Calculated properties

1. La6As2P3Te [C2/m, monoclinic]: r2SCAN+rVV10 Te 5p-band center vs. E_F (occupied states) -3.49 eV